DFT results

We ran r2SCAN-L on Zn9Cu2Ca in P6/mmm, No. 191 and found that its D(E) averaged from about 0.4 eV below to about 0.4 eV above EF is 0.255 states/eV per atom. When a neutral Mg vacancy in MgHf2C in P63/mmc (32-atom cell) is calculated with TM, the D(E) averaged from about 0.4 eV below to about 0.4 eV above EF is 0.639 states/eV per atom. We ran r2SCAN+rVV10 on an antimony substitutional on molybdenum (Sb_Mo) (site 1 of 2) in V2Mo2S3Te5 in P3m1, No. 156 (1 in 6) and found that its D(E) averaged from about 0.4 eV below to about 0.4 eV above EF is 0.350 states/eV per atom, its spin polarization around the Fermi energy is 17.19 %, its cell spin magnetic moment is 6.386 μB and its maximum local spin moment is 1.310 μB. We ran r2SCAN on Sc7HfAs4 in I-42m, No. 121 (remark: doubtful) and found that its D(E) averaged from about 0.4 eV below to about 0.4 eV above EF is 0.703 states/eV per atom and its ΔE_mix vs. P4/nmm Sc2As and P4/nmm Hf2As is 0.766 meV atom⁻¹. When Ag substituting for Pd (14-fold site) in Mg2Pd5P2 in P4/mmm (1 in 20) is calculated with PBEsol, the D(E) averaged from about 0.4 eV below to about 0.4 eV above EF is 0.244 states/eV per atom. We ran r2SCAN+rVV10 on ZrSnPt3Se10 in P3m1 and found that its D(E) averaged from about 0.4 eV below to about 0.4 eV above EF is 0.137 states/eV per atom. We ran r2SCAN+rVV10 on Co substituting for Pt (next to 8 Al, 1 Cu, 4 Ni and 1 Pt) in Pt2Ni3CuAl6 in Cm (1 in 6) and found that its D(E) averaged from about 0.4 eV below to about 0.4 eV above EF is 0.337 states/eV per atom. We ran r2SCAN on Ni substituting for Co in Ir3Co in P-6m2 (1 in 9) and found that its D(E) averaged from about 0.4 eV below to about 0.4 eV above EF is 1.002 states/eV per atom, its spin polarization around the Fermi energy is -0.77 %, its cell spin magnetic moment is 21.28 μB and its maximum local spin moment is 2.117 μB. When neutral rhodium on the tellurium site (Rh_Te) (site 1 of 3) in PtRh3Te8 in C2/m, No. 12 (36-atom cell) is calculated with HSE06, the D(E) averaged from about 0.4 eV below to about 0.4 eV above EF is 0.411 states/eV per atom. When Rh5MoV4 in P4/mmm, No. 123 is calculated with r2SCAN, the D(E) averaged from about 0.4 eV below to about 0.4 eV above EF is 0.963 states/eV per atom. When a neutral native platinum interstitial (Pt_i) in PtCaGe in P31m, No. 157 (27-atom cell) is calculated with PBEsol, the D(E) averaged from about 0.4 eV below to about 0.4 eV above EF is 0.368 states/eV per atom. When Cu substituting for Hf (6-fold site) in Hf3Si2 in P4/mbm (1 in 18) is calculated with r2SCAN+rVV10, the D(E) averaged from about 0.4 eV below to about 0.4 eV above EF is 0.561 states/eV per atom.